First-principles data

bare α-Al<sub>2</sub>O<sub>3</sub> (0001) substrate, surface Al atom (bonded to 3 O, and to O of the adsorbate; 0.4 Å above the adsorbate-free surface's top heavy atom) beside reacted HCOOH (split into CHO2 (on Al) and H (on O)), coverage 0.73 per nm² | HSE06 ΔSCF on r2SCAN+rVV10 geometries (remark: its calibration, in a metal, may not carry over; other products may be lower) | binding energy E<sub>b</sub> of the aluminum 2p3/2 level with respect to the vacuum level of the surface without adsorbates (calibrated to one measured line): 78.02 eV
bare NiAl(110), surface Al atom (bonded to 6 Ni and 2 Al, and to Cl of the adsorbate; 0.2 Å above the adsorbate-free surface's top heavy atom; one of 4 alike) beside intact adsorbed WCl5, coverage 1.08 per nm² | RPBE ΔSCF on r2SCAN+rVV10 geometries (remark: its lab check passed, but had no case like this; its calibration, in a metal, may not carry over) | aluminum 2p3/2 electron binding energy below the Fermi level after calibration against a single experimental peak: 72.64 eV
clean (110) surface of RuAl, Al atom (bonded to 3 C, and to 2 Ru and Al of the surface) of intact adsorbed AlEt3, coverage 1.00 per nm² | r2SCAN ΔSCF on r2SCAN+rVV10 geometries (remark: its lab check passed, but had no case like this; its calibration, in a metal, may not carry over) | aluminum 2p3/2 electron binding energy below the Fermi level after calibration against a single experimental peak: 72.26 eV
clean (10-10) surface of AlN, surface Al atom (bonded to 3 N, and to O of the adsorbate; level with the adsorbate-free surface's top heavy atom) beside intact adsorbed MoO2Cl2, coverage 1.08 per nm² | r2SCAN ΔSCF on r2SCAN+rVV10 geometries (remark: its lab check passed, but had no case like this; partly dissociated, with a bond stretched by over 18%; its calibration, in a metal, may not carry over; at best metastable, as a reacted form is lower) | binding energy E<sub>b</sub> of the aluminum 2p3/2 level with respect to the vacuum level of the surface without adsorbates (calibrated to one measured line): 77.85 eV